Calculated properties

We ran DFT (r2SCAN) on Mo substituting for Ge in L12 Ni3Ge (space group Pm-3m) (1 in 8) and found that its D(E) averaged from about 0.4 eV below to about 0.4 eV above E_F is 0.618 states/eV per atom.